Calculated properties

## HfTi4Te8 (C2)
r2SCAN+rVV10 results
Bader partial charge averaged over Hf sites: 1.80 e
Bader partial charge averaged over Ti sites: 1.43 e
Bader partial charge averaged over Te sites: -0.94 e

## Tl3In3CrBr8 (C2/m)
r2SCAN+U+rVV10 results
E_f: -0.80 eV per atom

## Cu2Au3Zn4 (C2/m)
DFT (r2SCAN) results
Cu 3d PDOS at EF (states/eV/Cu atom): 0.10
Au 5d PDOS at EF (states/eV/Au atom): 0.061
Zn 3d PDOS at EF (states/eV/Zn atom): 0.006

## C18H17N3 (P-1)
r2SCAN+rVV10 shifted to the HSE06 gap results
n(0): 2.03
ε∞: 4.12
optical constant n at 589 nm: 2.68
double refraction at long wavelengths: 1.025
birefringence value (Δn) at λ = 589 nm: 2.338
direct absorption edge (α = 1 μm⁻¹): 2.33 eV

## H3PO3 (Pna21)
r2SCAN+rVV10 results
E(VB) − E(VB−1): 0.00 eV

## NaBaFeAmO6 (F-43m)
r2SCAN+U results
O NQCC (absolute value): 4.70 MHz
position of the highest-frequency peak in the oxygen NQR spectrum: 1.34 MHz

## K2Ac2Zr3O10 (I4/mmm)
DFT (r2SCAN) results
Zr 4d orbital occupancy per atom: 1.8
normalized first moment of the occupied Zr 4d projected density of states about the VBM: -2.63 eV
O 2p orbital occupancy per atom: 4.9
normalized first moment of the occupied O 2p projected density of states about the VBM: -1.62 eV

## Zr2PtCu (Amm2)
DFT (r2SCAN) results
average Bader volume of Zr: 14.7 Å³
average Bader volume of Pt: 25.4 Å³
average Bader volume of Cu: 18.9 Å³

## CsPtGa (Cmme)
r2SCAN+rVV10 results
D(EF) with spin-orbit interaction: 0.41 per eV per atom

## La2NiBeI (P-6m2)
r2SCAN+rVV10 results
net μ_spin (SOC): 0.06 μB per formula unit

## ZrTiBi (Cmcm)
DFT (r2SCAN) results
abs(m_spin) on Ti (SOC): 0.67 Bohr magnetons
net μ_spin (SOC): 0.95 μB per formula unit

## Ba2SrSb2 (P21/c)
hybrid DFT (HSE06) results
calculated energy band gap: 1.79 eV